amorphous HfO2 with 6.7 OH per nm², then modified (OH replaced by Cl: 6.7 per nm²), recoil ejection of HfCl from the surface, kick along the outward normal to the group HfCl as a whole, which has 2 Hf-O and 3 Hf-Cl bonds to the surface and whose Hf lies 2.37 Å below the highest atom, 1.19 nm² cell at 0 K, one trajectory after a recoil of 15.26 eV; r2SCAN molecular dynamics (remark: a learned potential made the glass); ΔPE at 15.14 fs 1.58 eV; ΔPE at 31.43 fs 4.14 eV; ΔPE at 48.28 fs 6.03 eV; ΔPE at 68.64 fs 7.00 eV; ΔPE at 95.64 fs 8.54 eV; ΔPE at 126.54 fs 10.47 eV